| crystal | system | method | average Si–P bond length (4 bonds of the defect Si, 64-site supercell, single k-point) [Å] | total magnetic moment (spin contribution) [Bohr magnetons] |
|---|---|---|---|---|
| GaP | Si-Cd pair (Si_Ga–Cd_Ga), charge state 0, Cs symmetry | r2SCAN | 2.277 | 0 |